Computed values

* near-interface Mg_Ga in an a-Al2O3/a-InGaZnO4 stack, 0.2 Å deep in the a-InGaZnO4 layer measured from interface 2, bonded to 5 O: TASK (remark: one site in one model; shallow levels aren't counted) stable charge state at the a-InGaZnO4 VBM 1 e, equilibrium defect charge in the n-type limit, EF = EC of amorphous InGaZnO4 -1 e
* amorphous In-Ga-Zn-O (In:Ga:Zn = 4:1:1), O atom (bonded to 1 In, 1 Ga and 1 Zn; to 2 In, 1 Ga and 1 Zn without the defect; 1.79 Å from the defect) at an O vacancy (charge +2; the missing O was bonded to 3 In and 1 Ga; nearest metals Ga at 2.3 Å, In at 2.6 Å, In at 2.6 Å, In at 2.6 Å and Zn at 2.7 Å): LAK on r2SCAN geometries (remark: such values missed their lab check; a learned potential made the glass) ¹⁷O quadrupole coupling C_Q (eQV_zz/h) -3.16 MHz
* the aqueous cleavage of the Si-N bond of Si(NH2)(OH)2-NHSiH3 (a cluster model of silicon nitride) by H2PO4⁻, 3 further explicit waters, etchant at 1 mol/L, associative path: ωB97M-V/C-PCM//B3LYP-D4 (remark: this method missed its lab check) Gibbs free energy of the product complex relative to the separated reactants at 25 °C -29.0 kJ mol⁻¹
* 4H-silicon carbide, fluorine in an interstitial position next to a silicon antisite on the carbon site, 4H polytype, charge 0, spin 1/2, on the hexagonal site of C, about Cs symmetry, nucleus: Si with 1 F at 1.90 Å and 4 Si at 2.18 to 2.24 Å, part of the defect and with the most spin: HSE06 (remark: this charge is never the stable one; the isotropic part lacks core polarization) ²⁹Si Fermi contact term -15.8 MHz, ²⁹Si anisotropic HFCC A_aniso (A∥ = A_iso + 2A_aniso) -34.0 MHz
* amorphous In-Zn-O with In:Zn = 1:3, O atom (of a hydroxyl; neighbours Zn at 2.01 Å (which has 4 O), Zn at 2.01 Å (5 O), Zn at 2.04 Å (4 O); H at 0.971 Å; 0.97 Å from the defect) at interstitial H (charge +1; as a hydroxyl; nearest metals Zn at 2.2 Å, Zn at 2.3 Å, Zn at 2.5 Å, Zn at 2.7 Å and Zn at 2.7 Å), 1 eV line broadening, absolute energy scale set by the measured peak of ZnO: LAK with a full core hole on r2SCAN geometries (remark: not checked against measurements; a learned potential made the glass) O K-edge XAS peak cross-section (1st of 2 peaks) 1.21 Mb, O K-edge XAS peak cross-section (peak 2 of 2) 0.50 Mb
* (0001)-oriented β-Si3N4 with surface concentrations of 6.0 × 10¹⁴ NH2/cm² and 6.0 × 10¹⁴ NH/cm², W atom (in C8H20N3W; bonded to 3 N, and to N of the surface) of the adsorbed product of the step N-W(NtBu)2(NMe2)* + NH3 → N-W(NtBu)2(NH2)* + HNMe2 (earlier: W(NtBu)2(NMe2)2 binds at N-H and loses NMe2 as HNMe2), adsorbed at a surface density of 0.67 × 10¹⁴ per cm²: r2SCAN ΔSCF on r2SCAN+rVV10 geometries (remark: its lab check passed, but had no case like this; its calibration, in a metal, may not carry over; the product may have lower forms; less sure for a transition metal in a compound) EB(W 4f7/2) (adsorbate-free surface E_vac = 0, calibrated to one experimental line) 37.47 eV
* Cd(C2O4)2(H2O)2²⁻ ion in water solution, octahedral, singlet, ligand bound by 4 carboxyl O; ligand, in any protonation state: oxalate: ωB97M-V/SMD//B3LYP-D4 with 12 explicit outer waters total outer-water charge (IAO) -0.34 e
* Y- and V-codoped o-HfO2 (Pca2₁), Y at 3.12% and V at 3.12% of the cation sublattice, zero stress, single Hf30YVO64 SQS, single domain, axis 1 ∥ long axis, axis 3 ∥ P (fluorite reference): HSE06 (remark: not checked against measurements) piezoelectric coefficient d33 -2.0 pm/V, piezoelectric coefficient d31 -7.6 pm/V, piezoelectric coefficient d32 -1.3 pm/V, piezoelectric coefficient d15 -8.3 pm/V, piezoelectric coefficient d24 5.6 pm/V, film piezoelectric modulus d33,f under substrate clamping, along c -3.91 pm/V
* zinc-blende GaP in F-43m, Pd on Ga's site, charge -3, atom: Ga with 4 P at 2.30 to 2.38 Å, 3.8 Å from the defect: PBEsol ΔSCF on r2SCAN geometries (remark: such values missed their lab check, which had only other elements; one k-point can split like atoms by about 0.3 eV) Ga 2p core-level shift relative to the perfect crystal -1.01 eV
* Br-doped γ-InSe (space group R3m), 2% Br on the Se sublattice, 3.4×10²⁰ cm⁻³, bulk layered crystal, charge-neutral dopants in a periodic supercell, site adjacent to 3 In (upper half of its layer in z), lattice of the undoped host from r2SCAN+rVV10, local symmetry 3m, spin-orbit omitted: TASK on r2SCAN+rVV10 geometries (remark: not checked against measurements; another form is close in energy, and other methods may prefer it; the sampled k-points may miss some valleys) εF − εc for the undoped host with a jellium background at matched electron concentration 0.628 eV
* interstitial B at the (114)[1-10] symmetric tilt grain boundary in C11b MoSi2, one solute per 0.81 nm² of boundary area: RPBE (remark: not checked against measurements) minimum segregation energy over all sites, referenced to an interstitial site in bulk MoSi2 (negative = attractive) -1.38 eV
* SiF3CH3 adsorbed on the Co/Si-terminated CoSi2(110) surface: detailed balance with unit sticking on r2SCAN+rVV10//rev-vdW-DF2 (remark: the same calculation in rev-vdW-DF2 missed its lab check on binding energies) log10 of the rate constant for desorption in s⁻¹ at 200 °C 12.0, log10 of the rate constant for desorption in s⁻¹ at 300 °C 12.5, log10 of the rate constant for desorption in s⁻¹ at 400 °C 12.8
* layered hexagonal (held flat) Al0.67Sc0.33N with As on 2.08% of the anion sites, stress-free, one quasi-random Al32Sc16N47As cell: PBEsol (remark: not checked against measurements) a lattice parameter 3.445 Å, unit-cell edge c 4.333 Å
* amorphous In-Ga-O with In:Ga = 1:2, O atom (bonded to 2 In and 1 Ga; 3.34 Å from the defect) at interstitial H (charge -1; as H on metal; nearest metals Ga at 1.7 Å, In at 1.9 Å, Ga at 3.0 Å, Ga at 3.3 Å and In at 3.3 Å): r²SCAN (remark: such values missed their lab check; a learned potential made the glass; usually not the lowest form at this charge) ¹⁷O quadrupole coupling C_Q (eQV_zz/h) 5.56 MHz, EFG asymmetry parameter η 0.46
* Cu(100) (clean), band of the skeletal bend at N bonded to two C and two Cu (mixed with the rock of CH3 bonded to N; symmetric Cu-N stretch of N bonded to two C and two Cu; one mode per cell) at the reacting site after the step SiMe3(NMe2) → SiMe3* + NMe2*, simulation cell of 1.0 nm²: rev-vdW-DF2 (remark: such values missed their lab check in r2SCAN+rVV10; the product may have lower forms) harmonic frequency 476 1/cm
* platinum (Pt) in Fm-3m, no. 225, Pd on Pt's site at the 1/2⟨110⟩ 60° dislocation, b = 1/2⟨110⟩, ξ ∥ ⟨110⟩, (111) glide plane, defect repeated periodically every 8.3 Å along the line: RPBE on PBEsol geometries (remark: the same calculation in r2SCAN missed its lab check in other metals) dislocation binding energy Eb (Eb > 0 means attraction) 0.06 eV
* bare (0001) surface of θ-TaN ending in an Ta layer, ordered monolayer of the carboxylic acid C9H18O2 (R-COOH → RCOO* + ½ H2, R = octyl): BEEF-vdW on rev-vdW-DF2 geometries (remark: not checked against measurements; the uncoated surface has a lower, rebuilt form; a small difference, which magnifies errors; at one density or more, a carboxylate has bent over, and binds through its carbon too) incremental reaction energy per added molecule (3.84 → 4.48 nm⁻², negative if exothermic) -1.9 eV, incremental reaction energy per added molecule (4.48 → 5.38 nm⁻², negative if exothermic) -1.0 eV
* the reaction Ru(Me-amd)2(CO)2* → Ru(Me-amd)2(CO)* + CO* on Ru(10-15) precovered with 5.9 CO per nm², 1.69 nm² cell, Me-amd: N,N'-dimethylacetamidinate: rev-vdW-DF2 (remark: the saddle has no imaginary mode on a rigid slab) TS Ru···C distance (bond cleavage) 2.83 Å, q_Bader(ads) at the TS -0.69 e, ΔE_ZPE‡ for the forward reaction -0.03 eV
* reaction Si2H6* → 2 SiH3* on Si-terminated IrSi(011) (axes b < a < c) precovered with 4.4 PF3 per nm², A = 1.57 nm²: RPBE//rev-vdW-DF2 (remark: an adsorbed state may be short-lived; only an estimate, as no saddle converged; further bonds break past the saddle) reverse activation barrier from the separately adsorbed products 1.75 eV
* Ir(111) slab, initially bare, with O surface coverage of 5.2 atoms per square nanometre, removal of one surface atom as Ir(g), cell area 0.76 nm²: rev-vdW-DF2//r2SCAN+rVV10 (remark: not checked against measurements; an upper bound) lowest-energy removal cost among the sites examined, any ligands taken off the surface 8.63 eV
* gallium antimonide-I, antimony monovacancy next to beryllium incorporated on the gallium sublattice, lowest-energy configuration for each charge state: HSE06 (remark: not checked against measurements) algebraically smallest eigenvalue of Pij, the elastic dipole tensor, in the 0 charge state (positive if the crystal expands) -16.9 eV, P2 (q = 0), elastic dipole tensor eigenvalue with P1 ≤ P2 ≤ P3 (positive for expansion) -5.3 eV, elastic dipole tensor, max. principal value (q = 0, > 0 for expansion) -3.0 eV
* Pbcn Hf0.5Zr0.5O2 (100) slab in vacuum (6 cation layers), indexed using lattice parameters 4.9, 5.7 and 5.2 Å, Hf planes alternating with Zr planes, 1 O-to-NH exchange(s) per 30 Å² on each of the two surfaces: LDA on r2SCAN+rVV10 geometries (remark: not checked against measurements; it may have no barrier to the lower form; only metastable) surface energy per unit area (mean of both faces, relative to the crystal and free NH3 and H2O at 0 K) 2.69 J m-2, E_rel w.r.t. bulk monoclinic P21/c, NH3(g) and H2O(g) at 0 K 1023.0 meV per cation
* wurtzite-structure ZnO with 8.33% cation-site occupancy by aluminum and 4.17% charge-compensating metal-site vacancies, 0 GPa, one Zn42Al4O48 quasirandom supercell, lowest of the unconstrained ferroelectric switching paths found, 48 formula units: r²SCAN (remark: not checked against measurements) polarization reversal barrier 44.3 meV per formula unit
* amorphous In-Ga-Zn-O (In:Ga:Zn = 1:4:1), In atom (bonded to 5 O and 1 H; to 6 O without the defect; 1.87 Å from the defect) at interstitial H (charge -1; as H on metal; nearest metals Zn at 1.8 Å, In at 1.9 Å, Ga at 2.9 Å, Zn at 2.9 Å and In at 3.1 Å): r²SCAN (remark: not checked against measurements; a learned potential made the glass; usually not the lowest form at this charge; without the cell's charged background, about 0.2 eV higher per unit of positive charge; with the core hole its sign may differ) ΔEB(In 1s, initial state) with respect to the pristine-film In average -0.01 eV, initial-state indium 1s core-electron binding energy minus that of the same atom without the defect -0.29 eV